{"compound": "amorphous In-Ga-Zn-O (In:Ga:Zn = 2:1:2)", "system": "In atom (bonded to 5 O; to 4 O without the defect; 3.89 Å from the defect) at an O vacancy (charge +2; the missing O was bonded to 2 In, 1 Ga and 1 Zn; nearest metals Ga at 1.6 Å, Zn at 2.1 Å, In at 2.6 Å, In at 2.8 Å and Zn at 3.4 Å)", "method": "HSE06 on r²SCAN geometries", "remark": "such values missed their lab check, which had only other elements; a learned potential made the glass", "¹¹⁵In C_Q [MHz]": -383}
{"compound": "Lu-doped InGaZnO4 (R3m, 6.25% of In sites, 7.7×10²⁰ cm⁻³)", "system": "crystal with separate Ga and Zn layers, periodically repeated neutral dopants, lattice parameters fixed at the undoped r2SCAN values", "method": "r²SCAN", "remark": "not checked against measurements", "average relative lattice constant change expected on relaxing the supercell [%]": 0.031, "c-axis lattice strain upon cell relaxation [%]": -0.111, "stress-free strain perpendicular to c [%]": 0.102, "linear lattice strain per unit dopant concentration [Å³]": 0.40, "computed lattice-strain component of ΔE_g upon doping [eV]": 0.000}
{"compound": "SiH2(NHtBu)2 adsorbed on chlorinated rutile TiO2(110), with 2.6 terminal Cl and 2.6 bridging Cl per nm²", "system": "coverage 0.44 per nm², reacted: its Si on 1 O, rearranged, and in the adsorbate 1 Si-H bond opened and 1 N-H bond formed", "method": "rev-vdW-DF2//r²SCAN+rVV10", "remark": "not checked against measurements; depends on the slab's thickness; other products may be lower", "reactive adsorption energy relative to the gas-phase molecule (negative = exothermic) [eV]": -3.02}
{"compound": "diamond-cubic Ge", "system": "Bi_Ge-C_Ge, at the measured lattice, charge 0, spin 1/2, about C3v symmetry, nucleus: Bi with 1 C at 2.56 Å and 3 Ge at 2.71 to 2.72 Å, part of the defect, 2.56 Å from the atom with the most spin", "method": "HSE", "remark": "the isotropic part lacks core polarization", "principal hyperfine constant A of ²⁰⁹Bi with the least absolute value [MHz]": 7664, "intermediate-magnitude principal value of the ²⁰⁹Bi hyperfine tensor [MHz]": 7688, "²⁰⁹Bi A_zz (principal hyperfine value of largest magnitude) [MHz]": 7688}
{"compound": "hydroxylated monoclinic ZrO2(-111) with 2.3 terminal OH, 2.3 bridging OH and 2.3 H2O per nm²", "system": "reaction O-H* + SiH3(NiPr2) → O-SiH3* + HNiPr2 (first ligand exchange), surface cell area 1.33 nm²", "method": "HSE06-D3(BJ)//r²SCAN+rVV10", "remark": "not checked against measurements", "reaction energy at the most stable site found, from separated reactants to separated products [eV]": -1.06}
{"compound": "gas-phase reaction Ru(cyclo[CHCHCHCHN])(EtCp) + Si(NH2)4 → Ru(cyclo[CHCHCHCHN])(NHSi(NH2)3) + EtCpH", "system": "second reactant: a molecular model of an amino group; surface modeled: silicon nitride; EtCpH: 1-ethylcyclopentadiene", "method": "ωB97X-D3(BJ)", "H-C distance (new bond, second product) [Å]": 1.11, "second-product Mayer bond order for the newly created H–C bond": 0.92}
{"compound": "the reaction CCCC* → CCC* + C* on Al/Ru-terminated RuAl(110)", "method": "r²SCAN+rVV10//rev-vdW-DF2", "remark": "not checked against measurements; the slab's lower magnetic state isn't used", "reaction energy with each species adsorbed separately [eV]": -0.18}
{"compound": "a single Ag adatom on monolayer 1T-HfSe2", "method": "HSE06+D3(BJ)//r²SCAN+rVV10", "remark": "the same calculation in r2SCAN+rVV10 missed its lab check on metal adatoms; the program warned about an electronic state; may depend on the cell and k-mesh", "adatom binding energy relative to the free atom (negative = bound) [eV]": -1.493}